HfTi2N3 [Immm], -2.4% uniaxial strain along [100]
functional: PET-OMat-S (machine-learned potential)
energy relative to the unstrained cell: 7.065 meV/atom
uniaxial stress, positive in tension: -9.203 GPa

rutile TiO2, -1.2% biaxial strain in the (001) plane
functional: PBEsol
energy relative to the unstrained cell: 3.883 meV/atom
mean in-plane stress, positive in tension: -4.619 GPa

Ge6TeSe5 [Cm], +2.4% uniaxial strain along [001]
functional: MACE-MPA-0 (machine-learned potential)
energy relative to the unstrained cell: 1.326 meV/atom
uniaxial stress, positive in tension: 0.619 GPa

ZrO2 [P42/nmc], +2.4% uniaxial strain along [001]
functional: PBEsol
energy relative to the unstrained cell: 5.098 meV/atom
uniaxial stress, positive in tension: 6.369 GPa

AlN, +2% uniaxial strain along [0001], other dimensions held
functional: PET-OMat-S (machine-learned potential)
energy relative to the unstrained cell: 4.725 meV/atom
uniaxial stress, positive in tension: 7.128 GPa

ordered MoSTe0.5Se0.5 [P3m1], +1% uniaxial strain along [11-20], other dimensions held
functional: rev-vdW-DF2
energy relative to the unstrained cell: 1.009 meV/atom
uniaxial stress, positive in tension: 1.779 GPa

Ba3Sn2 [P43212], +1% uniaxial strain along [001], other dimensions held
functional: r2SCAN
energy relative to the unstrained cell: 0.465 meV/atom
uniaxial stress, positive in tension: 0.522 GPa

Co3Ni4Cu [P4mm], -2% uniaxial strain along [100]
functional: PET-OMat-S (machine-learned potential)
energy relative to the unstrained cell: 3.624 meV/atom
uniaxial stress, positive in tension: -5.511 GPa

ordered W0.5Mo0.5STe [P-6m2], -0.8% biaxial strain in the (0001) plane
functional: r2SCAN+rVV10
energy relative to the unstrained cell: 1.694 meV/atom
mean in-plane stress, positive in tension: -1.683 GPa

ordered In0.5GaAl0.5O3 [R3], -2% uniaxial strain along [11-20]
functional: PBEsol
energy relative to the unstrained cell: 3.570 meV/atom
uniaxial stress, positive in tension: -5.386 GPa

GeSc2Se2Te2 [I-4m2], -1.6% biaxial strain in the (001) plane
functional: PET-OMat-S (machine-learned potential)
energy relative to the unstrained cell: 6.329 meV/atom
mean in-plane stress, positive in tension: -2.453 GPa

HfSiC2 [P63mc], +1.5% biaxial strain in the (10-10) plane
functional: SevenNet-0 (machine-learned potential)
energy relative to the unstrained cell: 5.163 meV/atom
mean in-plane stress, positive in tension: 4.292 GPa

ordered Ba0.5Sr0.5TiO3 [Fm-3m], +1.5% biaxial strain in the (001) plane
functional: r2SCAN
energy relative to the unstrained cell: 5.761 meV/atom
mean in-plane stress, positive in tension: 5.118 GPa

SnPbGe2Si16 [Pm], +1.5% biaxial strain in the (001) plane
functional: PBE
energy relative to the unstrained cell: 5.375 meV/atom
mean in-plane stress, positive in tension: 2.538 GPa

In4Se3 [Pnnm], +3.6% biaxial strain in the (001) plane
functional: PET-OMAD-S (machine-learned potential)
energy relative to the unstrained cell: 10.22 meV/atom
mean in-plane stress, positive in tension: 1.609 GPa

Co2PtNi2 [R3m], +1.2% biaxial strain in the (0001) plane
functional: PET-OMat-S (machine-learned potential)
energy relative to the unstrained cell: 4.666 meV/atom
mean in-plane stress, positive in tension: 5.017 GPa

Co2NiSi6 [I4/mmm], +2% biaxial strain in the (001) plane, other dimensions held
functional: PET-OMat-S (machine-learned potential)
energy relative to the unstrained cell: 9.126 meV/atom
mean in-plane stress, positive in tension: 5.427 GPa

ordered HgSe0.5Te0.5 [R3m], +1% biaxial strain in the (10-10) plane
functional: MACE-MPA-0+D3(BJ) (machine-learned potential)
energy relative to the unstrained cell: 1.095 meV/atom
mean in-plane stress, positive in tension: 0.539 GPa

NaAuTe [P63/mmc], -0.5% uniaxial strain along [0001]
functional: MACE-MPA-0 (machine-learned potential)
energy relative to the unstrained cell: 0.052 meV/atom
uniaxial stress, positive in tension: -0.118 GPa

ordered InP0.2As0.8 [I-4], -2% biaxial strain in the (001) plane
functional: r2SCAN+D3(BJ)-ATM
energy relative to the unstrained cell: 5.927 meV/atom
mean in-plane stress, positive in tension: -1.757 GPa

YPtSb [F-43m], -2% biaxial strain in the (001) plane
functional: PBE
energy relative to the unstrained cell: 10.75 meV/atom
mean in-plane stress, positive in tension: -3.633 GPa

Mn4Ni3Pd [Im-3m], +3% biaxial strain in the (111) plane, other dimensions held
functional: LDA
remark: doubtful
energy relative to the unstrained cell: 26.11 meV/atom

cubic BAs [F-43m], +3.38% shear strain between [001] and [110]
functional: GFN1-xTB (tight binding)
energy relative to the unstrained cell: 7.168 meV/atom
shear stress: 5.200 GPa

beta-BiI [C2/m], +4.5% biaxial strain in the (001) plane
functional: PET-MAD-S 1.6+D3(BJ) (machine-learned potential)
energy relative to the unstrained cell: 13.95 meV/atom
mean in-plane stress, positive in tension: 1.086 GPa